First-principles data

Calculations on tetragonal CuNiCo in I4mm, no. 107 with EAM (force field) yield a volume of 11.3 Å³ per atom.
Calculations on tetragonal Sc2CdO4 in P-42m, no. 111 with DD-r²SCANH yield a calculated smallest direct gap of 5.526 eV.
With DFT (PBEsol), we obtain for monoclinic IrFe2Rh6Ti3 in C2/m, no. 12 a volume of 13.5 Å³ per atom.
With PET-OMat-S (machine-learned potential), we obtain for CdSe in P63/mmc a bulk modulus of 60 GPa. When CdSe (P63mc) is measured, the bulk modulus is 53 GPa.